Calculated properties

With HSE06, we obtain for an Al_Si-H_i pair in low quartz (silicon(IV) oxide) (μ_tot(q = 0) = 0 μB, μ_tot(q = -1) = 1 μB) (remark: one charge is never the lowest (negative U); one vibration describes it poorly; from an extrapolated curve; such values missed their lab check) a Huang Rhys factor (charge -1, from the geometry of charge 0) of 83.